Pb$_2$LaNbO$_6$ (C2/m, No. 12) by DFT-LDA (remark: doubtful: it includes the strain energy of another functional's geometry) -> formation energy from the elements -2.52 eV atom⁻¹
Ag$_7$Pt$_2$ (I4/mmm, No. 139) by EAM (force field) -> volume 16.2 Å^3/atom
AlGaWO$_6$ (P$\bar{3}$1c, No. 163) by GGA-PBEsol -> reciprocal of the direction-averaged inverse hole effective mass 1.009 m_e, Hill-averaged shear modulus G$_H$ 105.2 GPa, VRH-averaged elastic modulus E 270.2 GPa, second-order elastic constant C$_{11}$ 378.2 GPa, second-order elastic constant C$_{12}$ 167.3 GPa
Ir$_2$Pb (Pnma, No. 62) by WC -> density of states N(E) averaged over approximately E$_F$ ± 0.4 eV 0.710 states/eV per atom
full-Heusler MnCo$_2$Sn, (111) plane strained biaxially by +1.5%, remaining dimensions unchanged by HSEsol -> theoretical electronic band gap 0.00 eV
W$_3$Se$_3$S$_2$Te (Cm, No. 8) by r2SCAN+rVV10 -> reciprocal of the direction-averaged inverse hole effective mass 0.851 m_e, median optical transition energy 4.342 eV
Ca2ZnO3 (P-3m1) by rigid-ion Morse (force field) -> lowest q = 0 optical phonon frequency ν$_{opt}$ (minus sign if imaginary) 80.21 cm-1
InSCl (R3m, No. 160) by r2SCAN+D3(BJ) -> second-order elastic constant C$_{33}$ 29.29 GPa, second-order elastic constant C$_{44}$ 4.80 GPa, Poisson's ratio (Hill) 0.325
C$_8$H$_{28}$F$_6$N$_2$O$_4$V$_2$ (P$\bar{1}$, No. 2), under 2 GPa pressure by rVV10 -> largest local magnetic moment (spin contribution) 0.747 μ_B
PbCu2O3 (Cmmm), on the lattice of CaCu2O3 by GGA-PBEsol -> density of states N(E) averaged over approximately E$_F$ ± 0.2 eV 0.374 states/eV per atom
ZnSe (P6$_3$mc, No. 186) by GGA-PBEsol -> unit-cell parameter a 3.982 Å, c-axis length 32.55 Å, density ρ 5.362 g cm⁻³, ⟨d$_{NN}$⟩ 2.439 Å, shortest center-to-vertex distance in the Se coordination polyhedron 2.438 Å, longest center-to-vertex distance in the Se coordination polyhedron 2.445 Å; vs expt.: ZnSe (stilleite, cubic, F-43m): density = 5.263 g/cm³ (298 K, X-ray cell volume)
C18H4I4N4S4 (P-1), at 4 GPa by MS1 -> theoretical electronic band gap 1.45 eV
W4Cr9 (R-3m), -2.4% biaxial strain in the (0001) plane by r2SCAN+rVV10 -> density of states N(E) averaged over approximately E$_F$ ± 0.4 eV 0.998 states/eV per atom, strain energy per atom 26.58 meV atom⁻¹, average of the two in-plane principal stresses (tension taken as positive) -14.28 GPa
NbRh$_5$ (Cmmm, No. 65), -0.8% (010) biaxial strain by MACE-MPA-0 (machine-learned potential) -> volume 14.6 Å^3/atom
Rb$_3$MnO$_4$ (I$\bar{4}$2m, No. 121), under 2 GPa pressure by LAK -> net magnetization 0.25 μB per atom
Cr6InSi (Pm-3), -2% biaxial strain in the (001) plane by r2SCAN meta-GGA -> density of states N(E) averaged over approximately E$_F$ ± 0.2 eV 0.582 states/eV per atom, strain energy per atom 12.65 meV atom⁻¹, average of the two in-plane principal stresses (tension taken as positive) -8.760 GPa